Simulation summary

Q: What does r2SCAN+rVV10 give for the reaction O-H* + ZnEt2 → O-ZnEt* + C2H6 (first ligand exchange) on hydroxylated monoclinic HfO2(-111), with 2.3 terminal OH and 2.3 bridging OH per nm² (1.31 nm² cell)?
A: The q_B(reacting Zn, TS) is 1.02 e and the q_B(reacting C, TS) is -0.38 e.

Q: What does r2SCAN+rVV10 give for the reaction SiMe3(NMe2) → SiMe3* + NMe2* (dissociative adsorption) on clean w-ZnO(10-10) (periodic surface cell, 1.34 nm²)?
A: The q_B(reacting Zn, TS) is 1.26 e, the q_B(reacting O, TS) is -1.35 e, the q_B(reacting Si, TS) is 2.97 e and the q_B(reacting N, TS) is -1.36 e.

Q: What does r2SCAN+rVV10 give for the etch step CF4(g) → CF3 (on 1 O) + F (on 1 Ga and 1 Zn) (CF4 breaking its C-F bond) on bare amorphous InGaZnO4 (1.16 nm² cell) (remark: one patch of a glass that a learned potential made; charges from the smooth valence density)?
A: The AIM atomic charge of the reacting Zn at the TS geometry is 1.33 e, the AIM atomic charge of the reacting O at the TS geometry is -1.09 e, the AIM atomic charge of the reacting C at the TS geometry is 2.39 e and the AIM atomic charge of the reacting F at the TS geometry is -0.69 e.